First-principles data

Mg3Pb [#221]; r²SCAN; bulk modulus K: 42 GPa
B2Be2CaO6 [#2]; r2SCAN+rVV10; bulk modulus K: 127 GPa
NbCuAlH [P4/nmm]; r²SCAN; bulk modulus K: 160 GPa
ScOBr [Pmmn]; r2SCAN+rVV10; bulk modulus K: 39 GPa